crystal, symmetry, system, theory, surface formation energy [J/m²]
Pd₂AuIn₂(100), P4/mbm, 11.1 Å thick film, DFT-PBEsol, 1.36